{"formula": "NiCuZn2 intermetallic", "sg": "No. 47", "case": "-2.4% (010) biaxial strain", "xc": "vdW-DF-cx", "lowest optical phonon at the zone centre (negative if imaginary) [cm⁻¹]": 123.1}
{"formula": "K4Ag2AsBi", "sg": "No. 38", "case": "+3% biaxial (001) strain at constant perpendicular cell length", "xc": "PBEsol", "lowest optical phonon at the zone centre (negative if imaginary) [cm⁻¹]": 44.82}
{"formula": "ordered Si0.5Ge0.25Sn0.25", "sg": "No. 156", "case": "-2% (0001) biaxial strain", "xc": "SevenNet-0 (machine-learned potential)", "lowest optical phonon at the zone centre (negative if imaginary) [cm⁻¹]": 77.53}
{"formula": "PtAsF", "case": "2D sheet, uniaxially strained in-plane by +3%, normal to a shortest lattice vector", "xc": "r2SCAN", "lowest optical phonon at the zone centre (negative if imaginary) [cm⁻¹]": 177.6}